Simulation summary

PBE0-D3(BJ)/SMD//B3LYP-D4 with 12 explicit outer waters run on SO₃²⁻ binding to [Ce(H₂O)₈]³⁺ in water to give [Ce(SO₃)(H₂O)₇]⁺ with release of H₂O, ligand, in any protonation state: sulfite (remark: the same calculation in ωB97M-V/SMD missed its lab check; the method's mean absolute error on like measurements is 3.3 log units) finished: log10 of the association constant at 25 °C = 7.0
LDA run on polar orthorhombic HfO₂ whose cation sites are 3.12% La and 3.12% Y, with 1.56% of the O sites vacant to compensate, zero pressure, single Hf₃₀LaYO₆₃ SQS realization, uniform (no nucleation or domain walls) switching via Pbcm with through-plane O displacement past the cations (remark: not checked against measurements) finished: polarization reversal barrier = 152.5 meV per formula unit, energy of the switched state referenced to the as-built state, dopants staying on the same sites = -3.1 meV per formula unit, ferroelectric polarization Ps along c, half of the total reversal 2P_s = 66.0 μC/cm²